Simulation summary

r²SCAN gives a Zn atom (bonded to 4 O at 1.91 to 2.03 Å) in low-density a-InGaZnO₄ (ρ = 4.75 g/cm³) (defect-free, quenched sample 7) (remark: such values missed their lab check; a learned potential made the glass) a quadrupole coupling C_Q of ⁶⁷Zn of 30.7 MHz and a field-gradient asymmetry η of 0.35.